Q: What does PET-MAD-S 1.6 (machine-learned potential) give for Cd₂MgZnS₂Se₂ (Fmm2, orthorhombic) (uniaxial strain ε = -2.4% along [010])?
A: The volume is 24.6 Å³ per atom.

Q: What does PBEsol give for AuZn₂ (I4/mmm, tetragonal) (uniaxial strain ε = +1.5% along [110])?
A: The mean transverse strain is -0.441 %.

Q: What does PBEsol give for RuWO₅ (Amm2, orthorhombic)?
A: The density is 6.799 g/cm³, the mean distance to the nearest neighbour is 1.876 Å, the lattice constant a is 3.724 Å, the lattice constant b is 3.902 Å, the lattice constant c is 12.27 Å and the mean distance from the Ru site to its 6 nearest neighbours is 1.953 Å.

Task: estimate the WC result for a 2D sheet of Sn₂CO₂ (+1.5% in-plane biaxial strain).
Answer: energy relative to the unstrained cell 3.933 meV/atom and mean in-plane stress, positive in tension 1.679 N/m

Q: What does PBE give for NiAs-type MoN (P63/mmc) (-1.5% uniaxial strain along [1-100])?
A: The density of states within about 0.2 eV of the Fermi level is 0.478 states/eV per atom, the mean Fermi velocity is 6.843 10⁵ m/s, the energy relative to the unstrained cell is 3.493 meV/atom and the uniaxial stress, positive in tension is -7.281 GPa.

Q: What does PBEsol give for HfTi₃Si₄ (Pm, monoclinic) ((001) plane strained biaxially by -1.5%)?
A: The density of states within about 0.2 eV of the Fermi level is 0.299 states/eV per atom, the energy relative to the unstrained cell is 6.581 meV/atom and the mean in-plane stress, positive in tension is -4.479 GPa.

Q: What does rev-vdW-DF2 give for Si₃H (P-3m1, trigonal) ((0001) plane strained biaxially by -1%)?
A: The lowest optical phonon at the zone centre (negative if imaginary) is 75.04 cm⁻¹.

Task: estimate the PBE0 result for CsSbI4 (Cmmm).
Answer: theoretical smallest direct gap 2.731 eV